First-principles data

Calculations on Zn11Sn3Ge4Sb2Te10 (P3m1) with r2SCAN+rVV10 yield a formation energy of -0.3 eV atom⁻¹.

Calculations on MgBeSi2 (P42/nmc) with r2SCAN yield a formation energy of 0.1 eV atom⁻¹.